[r2SCAN meta-GGA] BaIn2S2Se2 (Cccm, No. 66), substitutional nitrogen impurity at the sulfur site (N_S), sublattice concentration 1/8: net spin moment of the cell = 1 μB, largest spin moment on one atom = 0.766 μB
[r2SCAN+D3(BJ)-ATM] NaAg2SbBr6 (R3, No. 146), neutral vacancy on the bromine sublattice (V_Br) (site 1 of 2), 30-atom supercell: net spin moment of the cell = 1 μB, largest spin moment on one atom = 0.410 μB
[vdW-DF-cx] ZrSn4S7Se3 (P3m1, No. 156), substitutional phosphorus impurity at the selenium site (P_Se) (site 1 of 3), sublattice concentration 1/9 (remark: doubtful: the moment doesn't fit the electron count, so bands are partly filled on this k-mesh): net spin moment of the cell = 0.563 μB, largest spin moment on one atom = 0.090 μB
[DFT (PBEsol)] RbScTl2I6 (R3, No. 146), substitutional lead impurity at the thallium site (Pb_Tl) (site 1 of 2), sublattice concentration 1/6 (remark: doubtful): net spin moment of the cell = 1 μB
[BEEF-vdW] Cs2SbSnH (P-1), neutral Cu interstitial, 30-atom cell: net spin moment of the cell = 1.001 μB, largest spin moment on one atom = 0.221 μB
[r2SCAN meta-GGA] K2FeCuC6N6 (P-1, No. 2), neutral vacancy on the nitrogen sublattice (V_N) (site 3 of 3), 32-atom supercell: net spin moment of the cell = 1 μB, largest spin moment on one atom = 0.560 μB
[TASK] ringwoodite (dimagnesium silicate), substitutional rhodium impurity at the magnesium site (Rh_Mg), sublattice concentration 1/8: net spin moment of the cell = 1 μB, largest spin moment on one atom = 0.814 μB
[PBEsol+SOC] Ba2LaTaO6 (R-3, No. 148), substitutional europium impurity at the lanthanum site (Eu_La), sublattice concentration 1/4: net spin moment of the cell = 5.959 μB, largest spin moment on one atom = 5.949 μB, largest orbital moment on one atom, in size = 1.293 μB
[r2SCAN meta-GGA] fluorite americium(IV) oxide, neutral vacancy on the americium sublattice (V_Am), 24-atom supercell: net spin moment of the cell = 31 μB, largest spin moment on one atom = 5.014 μB
[r2SCAN meta-GGA] magnesium methanide (Fm-3m, No. 225), substitutional palladium impurity at the magnesium site (Pd_Mg), 3.85% Pd doping: net spin moment of the cell = 2 μB, largest spin moment on one atom = 0.388 μB
[r2SCAN-L] α-tellurium(IV) oxide, substitutional phosphorus impurity at the oxygen site (P_O), 6.25% P doping: net spin moment of the cell = 1 μB, largest spin moment on one atom = 0.340 μB
[HSE06 hybrid DFT] iron tetraboride (P63/mmc, No. 194), substitutional aluminum impurity at the boron site (Al_B) (7-fold site), sublattice concentration 1/32 (remark: doubtful): net spin moment of the cell = 16.26 μB, largest spin moment on one atom = 2.549 μB